Computed values

According to RPBE on r2SCAN geometries, the recoil ejection of SiF from the surface of β-Si3N4(0001) with 6.0 F and 6.0 NH per nm² (center-of-mass impulse on SiF along the outward normal, with its Si atom 1.28 Å below the highest atom and 3 Si-N bonds to the substrate, cell area 1.50 nm², T = 0 K) (remark: not checked against measurements) has a frozen-atom removal energy (to take neutral SiF far away with every atom frozen) of 11.87 eV.